Computed values

## trigonal S1 Se2 Sn3 [P-3m1], (10-10) face, 14.4 Å film
GGA-PBEsol results
mean distance to the nearest neighbour: 2.759 Å
distance between the film's outermost nuclei: 13.36 Å
shortest distance between two atoms: 2.665 Å

## hexagonal B2 Ru3 Y1 [P6/mmm], P-on-B substitution, 25% P
r²SCAN results
density of states within about 0.4 eV of the Fermi level: 0.510 states/eV per atom

## anti-ThCr2Si2-type La2BiO2, Sb-on-Bi substitution, 1 in 5
r²SCAN results
substitution energy: -0.1 eV

## monoclinic ordered TaW0.5Mo0.5 [C2/m]
GGA-PBEsol results
energy of formation: -0.1 eV/atom

## rhombohedral Cd1 P2 S6 Sn1 [R-3]
rev-vdW-DF2 results
volume: 23 Å³/atom

## rhombohedral O3 Rb2 Sn2 [R-3m], Ba-on-Rb substitution (site 1 of 2), 1 in 8
HSE results
remark: doubtful
net spin moment of the cell: 1 μB

## orthorhombic Nb1 O4 W1 [Cmmm], (100) face, 3.5 Å film
r²SCAN results
mean distance to the nearest neighbour: 1.942 Å
distance between the film's outermost nuclei: 2.635 Å
shortest distance between two atoms: 1.912 Å

## Ca3Cu2O4Cl2 [I4/mmm], (101) surface, 11.5 Å film
GGA-PBE results
remark: doubtful
density of states within about 0.2 eV of the Fermi level: 0.201 states/eV per atom

## rhombohedral ordered Cd0.5Hg0.5Te [R3m], (11-20) face, 6.9 Å film
HSE results
calculated smallest direct gap: 1.748 eV

## tetragonal Fe1 La1 Si1 [P4/nmm], neutral La self-interstitial, 24-atom cell, from the pure elements
PET-OMat-S (machine-learned potential) results
defect formation energy: 2.8 eV

## Sr2ZrTiO6 [I4/m], (100) surface, 11.2 Å film
GGA-PBE results
calculated band gap: 3.0 eV

## indium monosulfide, freestanding sheet
HSE06@PBE results
ionization energy: 6.9 eV

## stannite-type CZTS, Ga-on-Zn substitution, 1 in 4
PET-OMAD-S+D3(BJ) (machine-learned potential) results
substitution energy: 0.4 eV

## monoclinic Bi1 Nb1 S2 Se2 [Pm], freestanding sheet, 1 layer
HSE results
remark: doubtful: the step to a band edge, which was taken from another method's bands, may not hold here
electron affinity: 5.1 eV

## hexagonal dimanganese phosphide [P-62m], Se-on-P substitution (site 1 of 2), 11.1% Se
GGA-PBEsol results
density of states within about 0.4 eV of the Fermi level: 0.907 states/eV per atom
spin polarisation near the Fermi level: 26.21 %
net spin moment of the cell: 32.86 μB
largest spin moment on one atom: 2.750 μB

## orthorhombic ordered W0.5Mo0.5O3 [Amm2]
PBE0 results
calculated band gap: 3.3 eV